First-principles data

| crystal | space group | case | functional | remark | result |
|---|---|---|---|---|---|
| CsRbCdBr4 | P21/m, #11 | - | r²SCAN+rVV10 | - | mh* (∥ b) 0.43 mₑ; hole effective mass along a 7.0 mₑ; out-of-plane hole effective mass (⊥ ab) 12 mₑ |
| ScZr5Ru4 | P4/mmm, #123 | - | r2SCAN | - | average partial charge on scandium by Bader partitioning 0.94 e; average partial charge on zirconium by Bader partitioning 1.12 e; average partial charge on ruthenium by Bader partitioning -1.64 e |
| La8CuAl2 | C2/m, #12 | - | r2SCAN | - | magnitude of the Al quadrupole coupling constant 4.25 MHz; frequency of the uppermost Al NQR line 1.20 MHz |
| PtCu2Sn8 | C2/m, #12 | - | r2SCAN | - | density of electronic states at εF 0.31 per eV per atom |
| Fe3B2 | Immm, #71 | - | r2SCAN | - | magnetic moment 1.38 Bohr magnetons per atom |
| Zr5FeSb3 | P63/mcm, #193 | - | r2SCAN | - | atomic volume 20.9 Å3/atom |
| EuPdSn | Pnma | 119Sn Mössbauer spectrum | r2SCAN | - | Sn isomer shift relative to CaSnO3 or SnO2 1.85 mm/s; electric quadrupole splitting at the tin nucleus -0.88 mm/s; EFG tensor eigenvalue Vzz for Sn 9.91 ×10²¹ V/m²; electric field gradient asymmetry η at the tin nucleus 0.67 |
| TlPtF6 | R-3, #148 | - | r2SCAN | - | average partial charge on thallium by Bader partitioning 1.47 e; average partial charge on platinum by Bader partitioning 2.03 e; average partial charge on fluorine by Bader partitioning -0.58 e |
| Zr2Ti2Co | C2/m, #12 | - | r2SCAN | metallic, and in good metals electrons carry most of the heat | Pugh's ductility index (B/G) 3.04; vl 5.01 km/s; shear-wave speed cs 2.40 km/s; average elastic wave velocity vm 2.70 km/s; ΘD 305 K; glass limit of κ_lat 0.79 W/m-K |
| Y5NbRu6 | Immm, #71 | - | r2SCAN | - | bulk modulus B0 134 GPa |
| Sr3Cu2Zn4 | P-6m2, #187 | - | r2SCAN | - | average partial charge on strontium by Bader partitioning 1.35 e; average partial charge on copper by Bader partitioning -0.76 e; average partial charge on zinc by Bader partitioning -0.63 e |
| LiNiPdF6 | P42nm | - | r²SCAN+U shifted to the HSE06 gap | - | refractive index n (λ → ∞) 1.74; high-frequency dielectric constant 3.01; n at 589 nm 1.79; optical birefringence (λ → ∞) 0.078; optical anisotropy Δn (589 nm) 0.090; direct absorption edge (α = 1 μm⁻¹) 2.69 eV |
| ordered Ba0.75Sr0.25O | Cmmm, #65 | - | r2SCAN | - | mean Bader atomic volume of barium 24.4 Å3; mean Bader atomic volume of strontium 18.2 Å3; mean Bader atomic volume of oxygen 17.6 Å3 |
| Ca2Au3Si | Cm, #8 | - | r2SCAN | - | reflectance (λ = 450 nm) 55 %; reflectance (λ = 550 nm) 55 %; reflectance (λ = 633 nm) 55 %; reflectance (λ = 650 nm) 55 % |
| BaRh2B2N | I4/mmm, #139 | - | r2SCAN | - | mean Bader atomic volume of barium 20.4 Å3; mean Bader atomic volume of rhodium 17.0 Å3; mean Bader atomic volume of boron 5.9 Å3; mean Bader atomic volume of nitrogen 13.5 Å3 |
| Hf2Zn | I4/mcm, #140 | - | r2SCAN | - | unscreened plasma frequency 3.18 eV; rms Fermi velocity ⟨v_F²⟩^(1/2) 3.21 ×10⁵ m/s; figure of merit ρ0λ 17.4 ×10⁻¹⁶ Ω m²; lowest free-carrier plasma energy 2.88 eV; largest principal value of ωp 3.70 eV; product of resistivity and electron mean free path along the most favourable axis 14.1 ×10⁻¹⁶ Ω m² |
| CaPdAgZn | R3m, #160 | - | r2SCAN | - | density of electronic states at εF 0.36 per eV per atom |
| Au8Zn5Ga | I-4 | - | r2SCAN | - | NN Au–Ga separation 2.62 Å; NN Au–Zn separation 2.62 Å |
| ReGe2 | C2/m, #12 | - | r2SCAN | - | C46 17.8 GPa |
| double perovskite Ba2YBiO6 | Fm-3m | - | HSE06 | - | calculated band gap 3.86 eV |
| Sr2GeSe2S2 | Ama2 | - | r²SCAN+rVV10 | - | electron density-of-states effective mass 0.54 mₑ; conduction-band effective DOS at room temperature 1e+19 per cm³; energy separation between the two lowest conduction bands 0.61 eV; hole effective mass 1.6 mₑ; hole DOS mass mdh 3.2 mₑ; NV (300 K) 1.5e+20 per cm³ |
| RbCuF5 | P4/mmm, #123 | - | r2SCAN | - | average partial charge on rubidium by Bader partitioning 0.95 e; average partial charge on copper by Bader partitioning 1.84 e; average partial charge on fluorine by Bader partitioning -0.56 e |
| SrPt2Zn2 | I4/mmm, #139 | - | r2SCAN | - | absorption cross section per unit volume of a small sphere in water from 400 to 700 nm 22 μm²/μm³; absorption cross section per unit volume of a small sphere in water from 700 to 1350 nm 5.2 μm²/μm³ |
| AgCu2F6 | P21/c, #14 | - | r²SCAN shifted to the HSE06 gap | - | refractive index n (λ → ∞) 1.85; high-frequency dielectric constant 3.41; n at 589 nm 1.99; optical birefringence (λ → ∞) 0.227; optical anisotropy Δn (589 nm) 0.265; Abbe value 4.8 |